| Crystal | Space group | System | Theory | Result |
|---|---|---|---|---|
| MgAl₂Te₂Se₂ | C2 | valence-band holes | HSE06 + SOC | Seebeck coefficient at 600 K (doping 1e+18 per cm³) 678 μV/K; Seebeck coefficient at 600 K (doping 1e+19 per cm³) 480 μV/K; Seebeck coefficient at 600 K (doping 1e+20 per cm³) 291 μV/K; Seebeck coefficient at 600 K (doping 1e+21 per cm³) 116 μV/K |
| Ba₂Mg₂CuP₃ | P6₃/mmc | - | r²SCAN | computed band gap 0.62 eV |
| Bi2O2Te | I4/mmm | - | r²SCAN | percent change of axes for 1 percent of volume (a) 0.24; percent change of axes for 1 percent of volume (c) 0.52 |
| Nd₂TeS₂ | P3̄m1 | - | HSE | electronic permittivity 6.76; refractive index 2.60; birefringence 0.019; reflectance below the gap 0.198; electronic polarisability 22.6 Å³ per formula unit |
| Ga₄AlSb₅ | R3m | valence-band holes | HSE06 + SOC | Seebeck coefficient at 600 K (doping 1e+18 per cm³) 489 μV/K; Seebeck coefficient at 600 K (doping 1e+19 per cm³) 294 μV/K; Seebeck coefficient at 600 K (doping 1e+20 per cm³) 122 μV/K |
| YScOSe₂ | P4/nmm | - | r²SCAN | mean phonon frequency 213 cm-1; Debye temperature of the mean phonon frequency 409 K; widest phonon gap 17 cm-1; zero point energy 39.6 meV/atom; isochoric specific heat at 298 K 0.363 J/(g K) |
| CsGdSiS₄ | P2₁2₁2₁ | - | HSE | electronic permittivity 4.23; refractive index 2.06; birefringence 0.196; reflectance below the gap 0.119; electronic polarisability 23.1 Å³ per formula unit |
| Mg₄P₆N₁₂Se | I4̄3m | valence-band holes | HSE06 + SOC | Seebeck coefficient at 300 K (doping 1e+18 per cm³) 668 μV/K; Seebeck coefficient at 300 K (doping 1e+19 per cm³) 471 μV/K; Seebeck coefficient at 300 K (doping 1e+20 per cm³) 280 μV/K; Seebeck coefficient at 300 K (doping 1e+21 per cm³) 126 μV/K |